Calculated properties

reduced-density amorphous InGaZnO4 (ρ = 4.75 g cm⁻³), Ga atom (bonded to 4 O at 1.77 to 1.88 Å), defect-free, melt-quenched sample 7 by LAK on r2SCAN geometries (remark: such values missed their lab check; a learned potential made the glass) → C_Q(⁷¹Ga) -22.5 MHz
CaPd5 (No. 191), geometry optimized at the r²SCAN level by LAK → specific Sharvin conductance, (0001) plane 0.876 ×10¹⁵ S/m², specific Sharvin conductance, (10-10) plane 0.592 ×10¹⁵ S/m², specific Sharvin conductance, (11-20) plane 0.605 ×10¹⁵ S/m², specific Sharvin conductance, (10-11) plane 0.842 ×10¹⁵ S/m²
monoclinic ZrO2 (No. 14), zirconium–oxygen divacancy, charge -1, spin 1/2, on the O site with 3 Zr at a mean 2.09 Å, about C1 symmetry, nucleus: Zr with 7 O at 2.02 to 2.29 Å, 2.15 Å from the atom with the most spin by DFT-HSE06 (remark: this charge is never the stable one; the isotropic part lacks core polarization) → b(⁹¹Zr) (axial hf coupling, A∥ = a + 2b) 0.82 MHz
the gas-phase ion-pair formation e⁻ + Ti(MeCp)I3 → Ti(MeCp)I2⁺ + I⁻ + e⁻ by r2SCAN-D4//ωB97X-D3(BJ) (remark: not checked against measurements) → thermochemical threshold at 0 K 6.61 eV
WC(11-21) twin GB (WC prototype) by DFT-PBEsol (remark: not checked against measurements) → separation energy 6.74 J/m²
polar Pca2₁ phase of ZrO2 with 3.12 cat.% Ga and F on 1.56% of anion sites, zero pressure, single Zr31GaO63F SQS realization, uniform (no nucleation or domain walls) switching through the tetragonal phase by r2SCAN+rVV10 (remark: not checked against measurements) → energy barrier to polarisation reversal, ΔEb 36.1 meV per formula unit, ΔE(reversed − initial), same dopant site occupancy 11.3 meV per formula unit, Psp (half the switching charge along c) 49.8 μC/cm²
HfCp(NMe2)3 adsorbed on bare Cu(111), adsorbed as the whole molecule, 0.67 per square nanometre by r2SCAN+rVV10 → adsorbate net charge from Bader analysis 0.09 e, ΔΦ -1.56 eV
monoclinic Ga2O3, C-on-O substitution adjacent to a C-on-O substitution, charge -2, on the O site with 3 Ga at 1.84 to 1.94 Å, atom: Ga with 1 C at 1.96 Å and 5 O at 1.99 to 2.28 Å, 2.0 Å from the defect by r2SCAN ΔSCF (remark: such values missed their lab check, which had only other elements) → Ga 2p BE shift referenced to the same crystallographic site in the pristine host -1.26 eV, Ga 2p core-level shift with respect to the site-averaged pristine bulk value -1.31 eV, Ga 2p initial-state CLS vs. the equivalent site in defect-free bulk -0.92 eV, final-state contribution to the Ga 2p core-level shift relative to the same site in the perfect crystal -0.34 eV
Ta(OH)⁻ + Cl dissociation channel of electron attachment to an isolated TaCl(OH) molecule by r2SCAN-D4//ωB97X-D3(BJ) (remark: not checked against measurements; a ground state's spin is unsure) → thermochemical threshold at 0 K 4.86 eV
gas-phase reaction InMe2(StBu) → InMe2 + StBu by a collision-limit estimate on ωB97M-V//PBE0-D3(BJ) (remark: not checked against measurements) → common logarithm of an upper bound on the high-pressure-limit rate constant in s⁻¹ at 200 °C -15.3, common logarithm of an upper bound on the high-pressure-limit rate constant in s⁻¹ at 300 °C -9.3, common logarithm of an upper bound on the high-pressure-limit rate constant in s⁻¹ at 400 °C -5.0
elementary step MoOCl4* → MoOCl3* + Cl* on the Si termination of tetragonal MoSi2(112) at 19.4 nm⁻² Mo precoverage, lateral cell area: 1.24 nm² by rev-vdW-DF2 (remark: this method missed its lab check on clean surfaces' barriers; the saddle has no imaginary mode on a rigid slab; an earlier saddle may be higher) → transition-state energy referenced to the vapor-phase reactant -7.70 eV
dried a-SiO2 slab with a free OH coverage of 1.4 nm⁻² and strained Si exposed at the surface, C atom (bonded to 3 H and Al; one of 2 alike) of intact adsorbed AlMe3, areal coverage of 0.69 per square nanometer by HSE06 ΔSCF on r2SCAN+rVV10 geometries (remark: not checked against measurements; one small patch, and a learned potential made the glass; the surface is metastable, as it has a lower form; partly dissociated, with a bond stretched by over 18%; at best metastable, as a reacted form is lower) → C 1s binding energy shift relative to C bonded to 3 H and Al in gas-phase trimethylaluminum 0.24 eV
Si(OEt)4 adsorbed on amorphous HfO2 with 6.7 OH per nm², adsorbed as the whole molecule, 0.84 per square nanometre by r2SCAN+rVV10 (remark: one small patch, and a learned potential made the glass; a bond of the surface opens) → adsorbate net charge from Bader analysis 0.05 e, adsorbate-induced shift of the vacuum level -0.39 eV
gas-phase ligand-exchange reaction TiI4 + Al(CH3)3 → Ti(CH3)I3 + Al(CH3)2I by PBE0-D3(BJ)//ωB97X-D3(BJ) (remark: not checked against measurements) → enthalpy of reaction at 298 K -4.5 kJ/mol
surface reaction CH2NH2_ads → CH2NH_ads + H_ads on CoAl(110), Al/Co termination by harmonic transition-state theory on optB88-vdW//rev-vdW-DF2 (remark: the same calculation in rev-vdW-DF2 missed its lab check on barriers) → log₁₀ of the forward rate constant kf (s⁻¹) at 200 °C 5.7, log₁₀ of the forward rate constant kf (s⁻¹) at 300 °C 7.0, log₁₀ of the forward rate constant kf (s⁻¹) at 400 °C 8.0, log10 of the reverse reaction rate per site in s⁻¹ at unit coverages and 300 °C -0.8
isolated Rb⁰–Bi⁰ atom pair, ΔE = E_pair − ΣE_atom, lowest electronic state identified by scalar-relativistic Hartree-Fock (remark: not checked against measurements; lacks spin-orbit coupling, which matters here) → V(r = 1.1 Å) 196.4 eV, V(r = 1.2 Å) 134.6 eV, V(r = 1.3 Å) 93.97 eV, V(r = 1.4 Å) 66.42 eV, V(r = 1.5 Å) 47.35 eV, V(r = 1.6 Å) 34.00 eV
CH3C(CH)(O)C(CH)CH2 adsorbed on Ru(10-11) by optB88-vdW//rev-vdW-DF2 (remark: the same calculation in rev-vdW-DF2 missed its lab check) → formation energy E_f with respect to gaseous CH4, H2O and H2 4.88 eV
gas-phase reaction GeH3(NEt2) → GeH4 + EtN=CHMe by transition-state theory on r2SCAN-D4//PBE0-D3(BJ) (remark: not checked against measurements) → log10 of the high-pressure-limit rate constant in s⁻¹ at 200 °C -18.8, log10 of the high-pressure-limit rate constant in s⁻¹ at 300 °C -13.1, log10 of the high-pressure-limit rate constant in s⁻¹ at 400 °C -9.1
a 2-atom Sn cluster on bare MgO(100), lowest form found, unreacted with the surface by DFT-PBEsol (remark: the same calculation in r2SCAN+rVV10 missed its lab check; the program warned about an electronic state) → average energy per atom needed to remove all atoms of the cluster from the surface to vacuum as free atoms 2.43 eV
a single Ru adatom on two layers of pseudomorphic Pd on W(110) by r2SCAN+rVV10 (remark: the adatom is metastable, as it's lower once it enters or rearranges the surface; the added element's arrangement is assumed) → minimum adatom–Pd distance in the ground-state adsorption geometry 2.45 Å, perpendicular height over the clean surface's highest atom, in the most favorable site 1.48 Å, Bader charge in the most favourable adsorption site 0.42 e, size of the adatom's Hirshfeld spin moment at its lowest-energy binding site 2.94 μ_B
amorphous Si3N4 bearing 4.3 NH2 and 4.3 NH nm⁻² compared with amorphous SiO2 bearing 4.1 OH nm⁻², initial uptake of HfCl4 after the inhibitor bis(dimethylamino)dimethylsilane (100 Pa; a layer with a one-molecule gap in each cell wherever it stays), at 10 Pa precursor by transition-state theory on rev-vdW-DF2//r2SCAN+rVV10 (no better than guessing on published processes) (remark: this method missed its lab check on sticking probabilities; first steps on ideal surfaces, not a film's selectivity; one patch of a glass that a learned potential made; the slab has a lower form; this approach missed its lab check on selectivity; uptake on Si3N4 may be too high; uptake on SiO2 may be too high) → difference in log10 uptake rate between Si3N4 and SiO2 (150 °C, first minus second) 2.3, difference in log10 uptake rate between Si3N4 and SiO2 (250 °C, first minus second) 2.8
isolated Cr⁰–Cs⁰ atom pair, ΔE = E_pair − ΣE_atom, lowest electronic state identified by scalar-relativistic Hartree-Fock (remark: not checked against measurements) → V(r = 0.3 Å) 8252.6 eV, V(r = 0.35 Å) 5588.7 eV, V(r = 0.4 Å) 3943.0 eV, V(r = 0.45 Å) 2848.8 eV, V(r = 0.5 Å) 2060.0 eV, V(r = 0.6 Å) 1119.3 eV
GaAs(110), with one OH on each top Ga and one H on each top As, etch step *Ga + *AsH2 + HCl(g) → *Ga-Cl + AsH3(g) (HCl turning AsH2 into AsH3; once the site has reacted with 1 HCl), A = 1.35 nm² per surface cell by r2SCAN+rVV10 (remark: other bonds change too; the surface is metastable, as it has a lower form) → ZPVE correction to the adsorption energy before reaction 0.05 eV
amorphous Al2O3 surface with OH at an areal density of 7.2 nm⁻², C atom (bonded to 3 H and C; one of 2 alike) of intact adsorbed HNEt2, areal coverage of 0.90 per square nanometer by PBEsol ΔSCF on r2SCAN+rVV10 geometries (remark: one small patch, and a learned potential made the glass; the surface is metastable, as it has a lower form) → binding energy Eb of the carbon 1s level with respect to the vacuum level of the surface without adsorbates (calibrated to one measured line) 290.32 eV
gas-phase ion-pair formation e⁻ + SiMeI3 → SiMeI2⁺ + I⁻ + e⁻ by CCSD(T)//ωB97X-D3(BJ) (remark: not checked against measurements) → thermochemical threshold at 0 K 7.00 eV
polar orthorhombic (Pca21) ZrO2 with Al on 3.12% of the cation sites, Ga on 3.12% of the cation sites and compensating vacancies on 1.56% of the O sites, stress-free, one quasi-random Zr30AlGaO63 cell, single domain, axis 1 the long one and 3 along the polarization as counted from fluorite by r2SCAN+rVV10 (remark: not checked against measurements; functionals disagree widely) → piezoelectric coefficient d33 -2.2 pm/V, d33,f with in-plane substrate clamping, along c -4.47 pm/V
gas-phase dissociative ionization e⁻ + TaF4(OtBu) → TaF3(OtBu)⁺ + F + 2 e⁻ by ωB97M-V//ωB97X-D3(BJ) (remark: not checked against measurements) → thermochemical threshold at 0 K 12.40 eV
Langmuir–Hinshelwood step Al(N(CH3)2)3* + RuCl4* → Al(N(CH3)2)3Cl* + RuCl3* on the Al-terminated RuAl(100) slab by optB88-vdW//rev-vdW-DF2 (remark: this method puts whole depositions too far uphill; a bond is so stretched that an adsorbate may be little more than its pieces) → reaction energy at infinite separation of the adsorbed species -0.41 eV
perovskite compound SrTiO3, (110) film clamped to the lattice of BaSnO3, space group Cc, pseudocubic axes a ≤ b, single domain at 0 K and fixed strain by r2SCAN+rVV10 with PBEsol's Born charges and ε∞ (remark: this method missed its lab check; the cell is polar, so this may be a frozen ferroelectric's response; omits the quantum motion that keeps real SrTiO3 non-polar) → lowest eigenvalue of ε(0) 23.5, intermediate principal static dielectric constant 39.1, highest principal value of the static permittivity tensor 68.9
Si(110) surface with all other surface sites capped by H, reaction Cl* + H* → HCl(g) (recombinative desorption) at two bonded surface atoms (Ge-Cl and Ge-H), lateral cell area of 1.25 nm² by HSE06-D3(BJ)//r2SCAN+rVV10 (remark: r2SCAN+rVV10 missed its lab check on barriers) → barrier height 2.07 eV, backward barrier from the adsorbed products 0.20 eV, overall activation energy, largest rise from any state to a later one, with desorption included 2.19 eV
N-terminated rock-salt TaN(111) barrier layer of 7 atomic planes between bcc W(110) leads, written from the bottom layer up, lattice-matched with 6:5:6 surface cells, strains up to 1.3%, close-packed rows misoriented by 19° at the lower interface and 19° at the upper by DFT-PBEsol (remark: the same calculation in r2SCAN missed its lab check; an idealized interface; a lower structure may exist) → work of adhesion between the TaN and the upper W 3.12 J/m²
aqueous cleavage of the Si-O bond of Si(OSi(OH)3)F2-OSi(OH)3 (a cluster model of SiO2) by H3PO4, 3 additional explicit water molecules, 1 M etchant, associative mechanism by ωB97M-V/C-PCM//B3LYP-D4 (remark: this method missed its lab check; the change with temperature is unreliable) → common logarithm of the transition-state theory (TST) rate per bond per second in 1 molar etchant at 80 °C 3.6, common logarithm of the transition-state theory (TST) rate per bond per second in 1 molar etchant at 160 °C 3.2